Calculated properties

the reaction CF2* → CF* + F* on Co(0001) by harmonic transition-state theory on optB88-vdW//rev-vdW-DF2 (remark: the same calculation in rev-vdW-DF2 missed its lab check on barriers) -> log10(kf/s⁻¹) at 200 °C 10.9, log10(kf/s⁻¹) at 300 °C 11.2, log10(kf/s⁻¹) at 400 °C 11.5, base-10 logarithm of the per-site reverse rate constant in s⁻¹ at 300 °C and unit coverages 0.1